Computed values

compound; space group; system; functional; result
monoclinic LaAlTiO5; C2/c, No. 15; -; DFT-HSE06; calculated band gap 5.27 eV
trigonal RuIr; P-3m1, No. 164; -; DFT-r2SCAN; calculated band gap 0.00 eV
tetragonal Au2MnSiSe4; I-42m, No. 121; -; DFT-HSE06; largest spin moment on one atom 4.452 μB
4H-ZnS; P63mc, No. 186; -; v2-sregTM; median energy of the optical transitions 6.390 eV
PdNi2In; I-4m2; -; DFT-r2SCAN; "density of states within about 0.2 eV of the Fermi level 1.216 states/eV per atom; mean Fermi velocity 2.203 10⁵ m/s"
monoclinic NaCrO2; C2/m, No. 12; on the lattice of InCrO2; PBEsol+DMFT; "largest lasting moment of a d shell in the paramagnet 2.912 μB; largest instantaneous moment of a d shell 3.059 μB"
Hf2Fe2In; P4/mbm; -; MACE-MPA-0 (machine-learned potential); "elastic constant C44 73.60 GPa; Poisson's ratio (Hill average) 0.292; longitudinal speed of sound in a polycrystal 3.986 km/s; transverse speed of sound in a polycrystal 2.159 km/s; elastic Debye temperature 279.2 K"
monoclinic SbAlCl6; C2/m, No. 12; +1% biaxial strain in the (010) plane, other dimensions held; r2SCAN50; calculated smallest direct gap 7.160 eV